DFT results

1. Ga_Al near the Al2O3/cation-terminated In0.5Ga0.5As(001) interface, 6.0 Å into the amorphous Al2O3 from interface 2, the lower cation-terminated (001) face of In0.5Ga0.5As against Al2O3, at a site bonded to 5 O: HISS (remark: one site in one model; shallow levels aren't counted) stable charge across the gap of In0.5Ga0.5As 0.00 e